crystal & space group & case & theory & calculated energy gap [eV] & experiment \\
\hline
PbTiSb₂ & R3m & -2.4% strain applied along the [0001] axis & DFT-PBEsol & 0.00 & - \\
Pb₈Se₇Te & C2/m & (100)-plane biaxial strain: -1% & HSEsol & 0.54 & - \\
orthorhombic tridymite (SiO₂) & C222₁ & +1% strain applied along the [100] axis & PBE0@PBE & 8.07 & unstrained SiO2 (amorphous): band gap 8.9 eV (approximate) \\
KLaHfTiO₆ & F4̄3m & - & HSEsol & 3.83 & - \\
La₂Ti₂O₇ pyrochlore & - & - & DFT-PBE & 2.91 & La2Ti2O7 (monoclinic perovskite, P21): band gap 3.8 eV \\
Sn₂Ge₂SeTe₃ & Cm & +1.5% strain applied along the [001] axis & HSE06@PBE & 0.38 & - \\
GeSi₅N₈ & Pm & (100)-plane biaxial strain: -1.2% & DFT (r2SCAN) & 4.89 & - \\
CsVBr₃ & P6₃/mmc & moments aligned ferromagnetically & PBE0 & 3.80 & - \\